Calculated properties

## Ru₂B₃ (space group P6₃/mmc), (11-20) in-plane biaxial strain of +2%
PBEsol results
calculated band gap: 0.0 eV